DFT results

HSE06 on r2SCAN geometries predicts that an O atom (neighbours Ga at 1.99 Å (which has 5 O), Zn at 2.00 Å (4 O), In at 2.27 Å (6 O), In at 2.44 Å (6 O); H at 2.19 Å; 2.2 Å from the defect) at interstitial H (charge 0; as H on metal; nearest metals Zn at 1.7 Å, Ga at 2.2 Å, Ga at 2.7 Å, In at 2.9 Å and Zn at 3.2 Å) in non-crystalline InGaZnO4 formed by cooling at 3 kelvin per picosecond (remark: a learned potential made the glass; this form is never the stable one in HSE06) has a ¹⁷O isotropic hfcc of -61.0 MHz, a ¹⁷O hyperfine principal value (smallest in magnitude) of -24.0 MHz, an intermediate-magnitude principal value of the ¹⁷O hyperfine tensor of -24.0 MHz and a principal value of A(¹⁷O) with the largest magnitude of -136 MHz.